{"formula": "Y₂Co₂In", "sg": "C2/c, No. 15", "xc": "r2SCAN+rVV10", "net magnetic moment μ [μB per atom]": 0.2}
{"formula": "Li₂TeF₆", "sg": "P312, No. 149", "xc": "TASK", "harmonic mean of the directional hole effective masses [m_e]": 2.527}
{"formula": "BeHgS₂", "sg": "Pmn2₁, No. 31", "xc": "r2SCAN", "harmonic mean of the directional hole effective masses [m_e]": 0.953}
{"formula": "SrSn₂Ge₂", "case": "(11-20) surface slab, about 10 Å thick (on the ordered crystal's own axes), with Pb for the outermost Sn", "xc": "HSE06", "remark": "doubtful: this k-mesh is coarse for a metal", "work function φ [eV]": 3.7}
{"formula": "Co4NiCu3", "sg": "R-3m", "case": "neutral Cu-on-Co antisite (next to 6 Co, 4 Cu and 2 Ni), 32-atom cell, from the pure elements", "xc": "PET-OMat-S (machine-learned potential)", "E_f [eV]": 0.0}
{"formula": "Pt₈Pd", "sg": "I4/mmm, No. 139", "case": "(1 1 0) slab, 17.6 Å film", "xc": "HSEsol", "remark": "doubtful: it includes the strain energy of another functional's geometry", "γ_surf [J/m^2]": 2.3}
{"formula": "A15 V₃Au", "xc": "HSE03", "electronic density of states near the Fermi level (within about 0.4 eV) [states/eV per atom]": 0.957}
{"formula": "NaCaLuH6", "sg": "P-6", "case": "neutral H vacancy (10-fold site), 27-atom cell, from the pure elements", "xc": "PBEsol", "E_f [eV]": 1.4}
{"formula": "Bi₂IBr₅", "sg": "P1, No. 1", "xc": "PBEsol+D3", "remark": "doubtful", "harmonic mean of the directional hole effective masses [m_e]": 1.512}
{"formula": "Mn₂NiAl₃", "sg": "P4/mmm, No. 123", "case": "(1 1 0) slab, 5.9 Å film", "xc": "HSE06", "remark": "doubtful", "spin polarization near the Fermi level [%]": -50.87}
{"formula": "Ba3Sr4", "sg": "I4/mmm", "case": "(101) surface, 9.5 Å film", "xc": "vdW-DF3-opt1", "remark": "doubtful: it includes the strain energy of another functional's geometry", "γ_surf [J/m^2]": 0.4}
{"formula": "MoReS₄", "sg": "Pm, No. 6", "case": "Br atom occupying a S lattice site (BrS) (site 6 of 8), 1 in 16", "xc": "HSE06+D3(BJ)", "calculated widest band gap in the vicinity of the Fermi level [eV]": 0.297, "calculated HOMO-LUMO energy gap ΔEHL [eV]": 0.000}
{"formula": "spinel Mg₂VO₄", "xc": "vdW-DF-C09", "electronic density of states near the Fermi level (within about 0.4 eV) [states/eV per atom]": 0.368, "spin polarization near the Fermi level [%]": 99.83, "max. atomic spin moment ms [Bohr magnetons]": 0.939}
{"formula": "Sc3Sb2Te", "sg": "P63/mmc", "xc": "PBEsol", "electronic density of states near the Fermi level (within about 0.4 eV) [states/eV per atom]": 0.392}
{"formula": "Fe₆ZrGe₄", "sg": "R-3m, No. 166", "xc": "r2SCAN", "remark": "not the ground state", "electronic density of states near the Fermi level (within about 0.4 eV) [states/eV per atom]": 0.474, "spin polarization near the Fermi level [%]": -36.38, "max. atomic spin moment ms [Bohr magnetons]": 2.801}
{"formula": "Sc₆Zn₅Sn", "sg": "Cmmm, No. 65", "case": "(0 1 0) slab, 14.2 Å film", "xc": "LDA", "work function φ [eV]": 3.9}
{"formula": "Cs₂GeCl₅Br", "sg": "I4mm, No. 107", "case": "(1 0 0) slab, 11.0 Å film", "xc": "HSE06", "calculated energy band gap [eV]": 3.3}
{"formula": "MgYPd₅P₂", "sg": "P4/mmm, No. 123", "case": "Ni atom occupying a Pd lattice site (NiPd) (14-fold site), 1 in 20", "xc": "HSE06", "remark": "doubtful: it includes the strain energy of another functional's geometry", "substitutional energy [eV]": 1.2}
{"formula": "CsKMgSnS₄", "sg": "I222, No. 23", "xc": "r2SCAN", "transverse sound velocity vt of the polycrystalline aggregate [km s⁻¹]": 2.034, "Debye temperature from elastic constants [K]": 222.1}
{"formula": "Ta₂Se", "sg": "P4/nmm, No. 129", "xc": "rev-vdW-DF2", "electronic density of states near the Fermi level (within about 0.4 eV) [states/eV per atom]": 0.599}
{"formula": "RbAg₃Te₂", "sg": "C2/m, No. 12", "case": "(1 1 0) slab, 13.0 Å film", "xc": "PBEsol", "calculated Eg^dir [eV]": 0.712}
{"formula": "Mo₅S₇SeTe₂", "sg": "Cm, No. 8", "case": "2D sheet, 1 layer", "xc": "r2SCAN+D3(BJ)", "remark": "doubtful", "ionization energy [eV]": 5.7}
{"formula": "PdNi₄AlP", "sg": "P4/mmm, No. 123", "case": "Ga atom occupying an Al lattice site (GaAl), 1 in 4", "xc": "rVV10", "electronic density of states near the Fermi level (within about 0.4 eV) [states/eV per atom]": 0.307}
{"formula": "CrVO4-type PVO4", "sg": "Cmcm", "case": "neutral V vacancy, 36-atom cell", "xc": "r2SCAN", "remark": "not the ground state", "net spin magnetization integrated over the cell [Bohr magnetons]": 7, "max. atomic spin moment ms [Bohr magnetons]": 1.623}